Calculated properties

Task: estimate the r²SCAN+rVV10 result for P2Se (space group P21/m, #11).
Answer: incompressibility 32 GPa

Task: estimate the DFT-r2SCAN result for ScAgSn (space group P63mc, #186).
Answer: incompressibility 84 GPa

Q: What does r²SCAN+rVV10 give for Freon 13 (CClF3) (space group Cmc21, #36)?
A: The incompressibility is 9 GPa.

Q: What does DFT-r2SCAN give for Ta3C2 (space group R-3m, #166)?
A: The incompressibility is 292 GPa.

Task: estimate the DFT-r2SCAN result for Ca6Zn16N (space group Im-3m, #229).
Answer: incompressibility 65 GPa

Task: estimate the DFT-r2SCAN result for Mg5Pd4Zn4 (space group I4/m, #87).
Answer: incompressibility 86 GPa

Q: What does r²SCAN+rVV10 give for BiMnSe2Br (space group Pnma, #62)?
A: The incompressibility is 41 GPa.

Task: estimate the DFT-r2SCAN result for CaMgGeO4 (space group Pnma).
Answer: incompressibility 105 GPa

Task: estimate the DFT-r2SCAN result for rubidium strontium orthophosphate (RbSrPO4) (space group Pnma, #62).
Answer: incompressibility 65 GPa

Q: What does DFT-r2SCAN give for Cu2HfTe2S (space group C2/m)?
A: The incompressibility is 50 GPa.

Task: estimate the DFT-r2SCAN result for Hf4NSe5 (space group C2/m, #12).
Answer: incompressibility 70 GPa

Task: estimate the r²SCAN+rVV10 result for In2Ta3Te6 (space group R32).
Answer: incompressibility 43 GPa

Task: estimate the DFT-r2SCAN result for NaBa3Eu3Si6O20 (space group Ama2, #40).
Answer: incompressibility 91 GPa

Q: What does DFT-r2SCAN give for ScZr2FeCu2Al3 (space group Amm2, #38)?
A: The incompressibility is 117 GPa.

Q: What does DFT-r2SCAN give for BaSr2LaIn4 (space group R-3m, #166)?
A: The incompressibility is 33 GPa.

Task: estimate the r²SCAN+rVV10 result for Cs2RbK2CuSb2 (space group R-3m, #166).
Answer: incompressibility 18 GPa

Task: estimate the r²SCAN+rVV10 result for KYS2 (space group R-3m, #166).
Answer: incompressibility 49 GPa

Task: estimate the DFT-r2SCAN result for Ta6RuGa (space group Pm-3, #200).
Answer: incompressibility 219 GPa

Q: What does r²SCAN+rVV10 give for Ag2AuS2 (space group I4/mmm, #139)?
A: The incompressibility is 63 GPa.

Q: What does DFT-r2SCAN give for ordered Mg2.5Zn0.5N2 (space group Pmmn, #59)?
A: The incompressibility is 123 GPa.

Q: What does DFT-r2SCAN give for ZrRhCu2 (space group I4/mmm, #139)?
A: The incompressibility is 171 GPa.

Q: What does DFT-r2SCAN give for CoAl2S4 (space group Fd-3m, #227)?
A: The incompressibility is 93 GPa.

Q: What does DFT-r2SCAN give for Y3NiPdCuAl3 (space group P-6, #174)?
A: The incompressibility is 95 GPa.

Task: estimate the DFT-r2SCAN result for MnInAlS4 (space group Imma, #74).
Answer: incompressibility 84 GPa